## ZnVP<sub>2</sub>S<sub>6</sub> (space group C2)
r2SCAN+rVV10 results
net magnetic moment μ: 0.0 μB/atom

## spiroffite (Mn<sub>2</sub>Te<sub>3</sub>O<sub>8</sub>)
r2SCAN+U results
net magnetic moment μ: 0.0 μB/atom

## BaHo<sub>2</sub>Te<sub>4</sub> (space group Pnma)
r2SCAN+rVV10 results
remark: 4f moments left out
net magnetic moment μ: 0.0 μB/atom

## germanium arsenide (GeAs) (space group R3m)
r²SCAN results
net magnetic moment μ: 0.0 μB/atom

## Ti5In4Al (space group P4/mmm)
r²SCAN results
remark: the magnetic order is undecided
net magnetic moment μ: 0.0 μB/atom

## TmCoGa3 (space group Pnma)
r²SCAN results
remark: 4f moments left out; the magnetic order is undecided
net magnetic moment μ: 0.0 μB/atom

## KHS<sub>3</sub> (space group P2<sub>1</sub>)
r2SCAN+rVV10 results
net magnetic moment μ: 0.0 μB/atom

## Fe<sub>2</sub>CoB<sub>2</sub> (space group P4/mbm)
r²SCAN results
net magnetic moment μ: 1.2 μB/atom